DFT results

When an O atom (bonded to 2 In and 1 Ga; 2.43 Å from the defect) at an O vacancy (charge +2; the missing O was bonded to 2 In and 1 Zn; nearest metals In at 2.2 Å, Zn at 2.5 Å, Ga at 2.9 Å, In at 3.4 Å and Zn at 3.5 Å) in a-InGaZnO₄ (cooling rate 3 K/ps) is calculated with HSE06 on r²SCAN geometries (remark: such values missed their lab check; a learned potential made the glass), the oxygen-17 quadrupolar coupling C_Q is 4.75 MHz.

When an O atom (bonded to 1 Ga and 3 Zn; 3.34 Å from the defect) at interstitial H (charge -1; as H on metal; nearest metals Zn at 1.7 Å, Zn at 1.9 Å, Ga at 2.4 Å, Ga at 3.2 Å and Zn at 3.3 Å) in non-crystalline Ga-Zn oxide of metal composition Ga:Zn = 1:1 is calculated with LAK on r²SCAN geometries (remark: such values missed their lab check; a learned potential made the glass; usually not the lowest form at this charge), the oxygen-17 quadrupolar coupling C_Q is 3.90 MHz.

We ran LAK on r²SCAN geometries on an O atom (bonded to 1 In, 1 Ga and 1 Zn at 1.86 to 2.15 Å) in amorphous In-Ga-Zn oxide (In:Ga:Zn = 1:2:1) (defect-free, quenched sample 2) (remark: such values missed their lab check; a learned potential made the glass) and found that its oxygen-17 quadrupolar coupling C_Q is 4.62 MHz.